Simulation summary

With r2SCAN+rVV10, we obtain for a surface Si atom (bonded to 3 N, and to O of the adsorbate; 1.7 Å below the adsorbate-free surface's top heavy atom) beside reacted O3 (split into O (on N) and O2 (on Si)) on amorphous Si3N4 with 4.3 F and 4.3 NH per nm² (coverage 0.86 per nm²) (remark: one small patch, and a learned potential made the glass; the surface is metastable, as it has a lower form; other products may be lower) a shortest bond length Si-N of 1.72 Å, a longest bond length Si-N of 1.78 Å and a bond length Si-O (to the adsorbate) of 1.67 Å.